DFT results

When c-Ge (Fd-3m) at a substitutional V doping level of 6.8×10²⁰ cm⁻³ (atomic fraction 1.56%) (periodic neutral impurities, r2SCAN lattice of the undoped host, spin-orbit coupling neglected, conduction band minimum taken at the L point) is calculated with LAK on r2SCAN geometries (remark: not checked against measurements), the hole–dopant scattering potential (rms matrix element × cell volume) for states 0.55 Å⁻¹ apart and 0.38 eV from the band edge is 62 eV Å³.

When BAs (F-43m) with Be on 6.25% of the B sites (2.3×10²¹ cm⁻³) (periodic array of neutral dopants, at the undoped r2SCAN lattice, no spin-orbit coupling) is calculated with HSE06 on r2SCAN geometries (remark: not checked against measurements), the hole–dopant scattering potential (rms matrix element × cell volume) for states 0.93 Å⁻¹ apart and 0.52 eV from the band edge is 83 eV Å³.